DFT results

Task: estimate the ωB97M-V//PBE0-D3(BJ) result for the gas-phase reaction ZrCl2(OiPr)2 → ZrCl2(OiPr) + OiPr (remark: not checked against measurements).
Answer: bond dissociation enthalpy at 298 K 486.8 kJ/mol, Gibbs energy of reaction at 298 K and 1 bar 429 kJ/mol, Gibbs energy of reaction at 500 K and 1 bar 387 kJ/mol and Gibbs energy of reaction at 700 K and 1 bar 345 kJ/mol

Task: estimate the r²SCAN-D4//PBE0-D3(BJ) result for the gas-phase reaction ZnMe(NiPr2) → ZnMe + NiPr2 (remark: not checked against measurements).
Answer: bond dissociation enthalpy at 298 K 282.0 kJ/mol

Q: What does r²SCAN-D4//PBE0-D3(BJ) give for the gas-phase reaction PbF4 → PbF3 + F?
A: The bond dissociation enthalpy at 298 K is 291.2 kJ/mol.

Task: estimate the r²SCAN-D4//PBE0-D3(BJ) result for the gas-phase reaction SiH3(NEtMe) → SiH3 + NEtMe (remark: not checked against measurements).
Answer: bond dissociation enthalpy at 298 K 335.3 kJ/mol

Q: What does PBE0-D3(BJ) give for the gas-phase reaction ReF6 → ReF5 + F (remark: spin-orbit coupling is treated only roughly)?
A: The bond dissociation enthalpy at 298 K is 375.4 kJ/mol and the reaction entropy at 298 K and 1 bar is 150 J/(mol K).

Task: estimate the ωB97M(2)//PBE0-D3(BJ) result for the gas-phase reaction As(iBu)Cl2 → AsCl2 + iBu.
Answer: bond dissociation enthalpy at 298 K 267.1 kJ/mol

Q: What does ωB97M-V//PBE0-D3(BJ) give for the gas-phase reaction GaEt3(OMe2) → GaEt3 + Me2O (remark: this method missed its lab check)?
A: The bond dissociation enthalpy at 298 K is 53.0 kJ/mol, the Gibbs energy of reaction at 298 K and 1 bar is 8 kJ/mol, the Gibbs energy of reaction at 500 K and 1 bar is -24 kJ/mol and the Gibbs energy of reaction at 700 K and 1 bar is -54 kJ/mol.

Q: What does PBE0-D3(BJ) give for the gas-phase reaction Ir(EtCp)(CO)2 → Ir(EtCp)(CO) + CO (remark: not checked against measurements; a ground state's spin is unsure)?
A: The bond dissociation enthalpy at 298 K is 297.2 kJ/mol and the reaction entropy at 298 K and 1 bar is 168 J/(mol K).

Q: What does ωB97M(2)//PBE0-D3(BJ) give for the gas-phase reaction Pd(allyl)(hfac) → Pd(hfac) + allyl (hfac: hexafluoroacetylacetonato) (remark: not checked against measurements)?
A: The bond dissociation enthalpy at 298 K is 317.6 kJ/mol.

Q: What does ωB97M-V//PBE0-D3(BJ) give for the gas-phase reaction BCl3(NCMe) → BCl3 + MeCN (NCMe: acetonitrile) (remark: this method missed its lab check)?
A: The bond dissociation enthalpy at 298 K is 30.2 kJ/mol, the Gibbs energy of reaction at 298 K and 1 bar is -14 kJ/mol, the Gibbs energy of reaction at 500 K and 1 bar is -46 kJ/mol and the Gibbs energy of reaction at 700 K and 1 bar is -78 kJ/mol.

Task: estimate the ωB97M-V//PBE0-D3(BJ) result for the gas-phase reaction Ge(dmap)2 → Ge(dmap) + dmap (dmap: 1-dimethylamino-2-propoxo) (remark: not checked against measurements).
Answer: bond dissociation enthalpy at 298 K 404.8 kJ/mol, Gibbs energy of reaction at 298 K and 1 bar 337 kJ/mol, Gibbs energy of reaction at 500 K and 1 bar 290 kJ/mol and Gibbs energy of reaction at 700 K and 1 bar 243 kJ/mol

Task: estimate the ωB97M(2)//PBE0-D3(BJ) result for the gas-phase reaction BiH2(NH2) → BiH2 + NH2 (remark: not checked against measurements).
Answer: bond dissociation enthalpy at 298 K 219.2 kJ/mol

Task: estimate the PBE0-D3(BJ) result for the gas-phase reaction OsO2 → OsO + O (remark: not checked against measurements; spin-orbit coupling is treated only roughly; a ground state's spin is unsure).
Answer: bond dissociation enthalpy at 298 K 601.4 kJ/mol and reaction entropy at 298 K and 1 bar 120 J/(mol K)

Task: estimate the CCSD(T)//PBE0-D3(BJ) result for the gas-phase reaction BMe3(NH2Me) → BMe3 + MeNH2.
Answer: bond dissociation enthalpy at 298 K 79.7 kJ/mol

Task: estimate the ωB97M-V//PBE0-D3(BJ) result for the gas-phase reaction HfCl(NMe2)3 → Hf(NMe2)3 + Cl (remark: not checked against measurements).
Answer: bond dissociation enthalpy at 298 K 551.8 kJ/mol, Gibbs energy of reaction at 298 K and 1 bar 511 kJ/mol, Gibbs energy of reaction at 500 K and 1 bar 482 kJ/mol and Gibbs energy of reaction at 700 K and 1 bar 452 kJ/mol

Q: What does ωB97M-V//PBE0-D3(BJ) give for the gas-phase reaction NbO(NEt2)3 → NbO(NEt2)2 + NEt2 (remark: not checked against measurements)?
A: The bond dissociation enthalpy at 298 K is 346.7 kJ/mol, the Gibbs energy of reaction at 298 K and 1 bar is 286 kJ/mol, the Gibbs energy of reaction at 500 K and 1 bar is 243 kJ/mol and the Gibbs energy of reaction at 700 K and 1 bar is 201 kJ/mol.